1. Ir(CH3NC(CH3)NCH2)(CO)2 adsorbed on Ir(111) precovered with 23.6 B per nm², 1.61 nm² cell: optB88-vdW//rev-vdW-DF2 (remark: the same calculation in rev-vdW-DF2 missed its lab check on clean surfaces; the surface itself rearranges; the search may have missed a lower arrangement of the layer) ΔE$_{f}$ (vs. Ir(s), CH$_{4}$(g), NH$_{3}$(g), H$_{2}$O(g), H$_{2}$(g)) 3.99 eV, shift in adsorption energy vs. the clean surface (positive if weaker) -1.65 eV